Calculated properties

- tetragonal MnPd [No. 123]: DFT-PBEsol DOS within ~0.4 eV of E_F 0.540 states/eV per atom, largest local magnetic moment (spin contribution) 3.841 μB; vs observed: MnPd (CuAuI type, P4/mmm): ordered moment = 4.4 μB (for Mn, 298 K, neutron diffraction)